DFT results

- otherwise H-covered diamond(001)-2×1, reaction SiH3* → SiH2* + H* (decomposition of an adsorbed fragment; the group's H moves to a surface C atom that is bonded to its site) at the two atoms of one dimer (C-SiH3 and bare C), 1.01 nm² cell: r2SCAN+rVV10 zero-point correction to the activation barrier -0.08 eV, zero-point energy correction to the reaction energy 0.08 eV
- HfSiO4 (I41/amd), interstitial Co: HSE06 hybrid DFT (remark: a lower state may be missing; this method missed its lab check on levels) emission bandwidth at 300 K for electron capture by a center of charge +2 0.70 eV